crystal, symmetry, case, functional, remark, surface energy per unit area [J/m2]
Hf3Te2, I4/mmm, (001) surface, r2SCAN+D4, -, 0.2
Mg2Si2SbP3 (210), C2, -, r2SCAN, -, 0.8
FePt2, I4/mmm, (001) surface, r2SCAN, -, 1.6
spinel Rh2CuSe4 (311), -, -, r2SCAN+rVV10, -, 1.0
Mo7Zr (210), P4/mmm, -, r2SCAN, -, 3.1
rhombohedral perovskite AlBiO3 (11-20), -, -, r2SCAN, perhaps lowered by a distortion, 1.0
BaLa2O4, Pnma, (100) surface, r2SCAN+rVV10, -, 1.0
Sr2Sc2B4O11 (010), P-1, -, r2SCAN, -, 0.8
Cu3Pd2Tb (11-21), P6/mmm, -, r2SCAN, -, 1.5
Cu2RhZr (110), I4/mmm, -, r2SCAN+rVV10, -, 2.3
c-boron monoarsenide (210), -, -, r2SCAN, may be polar, 1.8
RhPrBr (0001), P-3m1, -, r2SCAN, -, 0.0
Nb4Ca3O12F2 (10-11), R-3m, -, r2SCAN, -, 1.0
SmSbTe (001), P4/nmm, -, r2SCAN, -, 0.3
orthorhombic TiLa2O5 (110), -, -, r2SCAN, -, 0.8
Sr2MgUO6, P21/c, (010) surface, r2SCAN, -, 1.1
Al2GaP3 (141), Imm2, -, r2SCAN, -, 1.2
rock-salt ZrN, Fm-3m, (100) surface, r2SCAN, -, 1.6
BeCsCl3 (22-43), R3m, -, r2SCAN+rVV10, -, 0.2
tetragonal silicon(IV) sulfide (110), I-42d, -, r2SCAN, -, 0.7
InHgLu (11-20), P63mc, -, PBEsol, -, 1.1
Y3AlO6, Pnnm, (110) surface, r2SCAN, may be polar, 1.9
KRuF6, R-3m, (10-10) surface, r2SCAN, -, 0.1
SnGaAgS4 (001), I-4, -, r2SCAN+rVV10, may be polar, 0.7
FeSbSe, P21/c, "(001) surface, no spin", r2SCAN+rVV10, -, 1.3
YAgSb, F-43m, (110) surface, r2SCAN+rVV10, -, 0.6
IrHoSi3 (110), I4mm, -, r2SCAN, -, 1.5
tin(IV) sulfide (SnS2), Fd-3m, (331) surface, r2SCAN, perhaps lowered by a distortion, 0.5
Zn2CaO3 (110), Cmc21, -, r2SCAN, -, 1.0
AlIr4Sc3 (111), Pmmm, -, r2SCAN, -, 2.2
Al3Ba3Si2 (021), Cmcm, -, r2SCAN, -, 0.7
RbLiZnO2, I-4m2, (105) surface, r2SCAN+rVV10, may be polar, 0.8